* (0001)-oriented trigonal Co₂AlGe₂ surface (P3̄m1, #164), 4.7 Å film: DFT (LDA) density of electronic states g(E) within roughly 0.2 eV on either side of the Fermi level 0.613 states/eV per atom
* monoclinic Mg₃GeSi₄N₈ (C2, #5): DFT-HSE06 unit-cell edge length a 6.613 Å, cell parameter along the b axis 7.861 Å, unit cell dimension c 6.719 Å
* tetragonal SrCu₂O₂ (I4₁/amd, #141), Te-for-Cu substitution (Te_Cu), 1 in 12: GAM (remark: doubtful) total spin moment ms of the cell 0.270 μB, highest spin magnetic moment among all atomic sites 0.062 μB
* trigonal Ta₂CrMn₈Al (P3m1, #156), neutral Ta vacancy (V_Ta) (next to 3 Al, 12 Mn and 1 Ta), 36-atom cell, from the pure elements: DFT-r2SCAN (remark: doubtful) energy of formation 3.1 eV
* orthorhombic Li₂BeSi (Imm2, #44): DFT-PBEsol Voigt–Reuss–Hill shear modulus 63.33 GPa, VRH Young's modulus 144.0 GPa, isotropic Poisson ratio (VRH) 0.137, longitudinal sound velocity vl (polycrystalline) 9.156 km/s, transverse elastic wave velocity in the polycrystal 5.937 km/s, θD from elastic constants 852.2 K
* hexagonal URhAl (P6̄2m, #189), Ag-for-Rh substitution (Ag_Rh) (next to 6 Al and 3 U), 1 in 9: DFT-PBEsol unit-cell edge length a 6.763 Å, unit cell dimension c 4.122 Å, average distance from the dopant site to its 9 nearest neighbors 2.759 Å, atomic volume change ΔΩ/Ω0 1.273 %
* rhombohedral RbEuO₂ (R3̄m, #166), neutral Eu vacancy (V_Eu), 28-atom cell: DFT-HSE06 density of electronic states g(E) within roughly 0.4 eV on either side of the Fermi level 0.174 states/eV per atom, spin polarization P close to the Fermi level 99.91 %, total spin moment ms of the cell 33 μB, highest spin magnetic moment among all atomic sites 5.938 μB
* (112̄0)-oriented rhombohedral PdNiF₆ surface (R3̄, #148), 4.9 Å film: r2SCAN+rVV10 calculated band gap 1.6 eV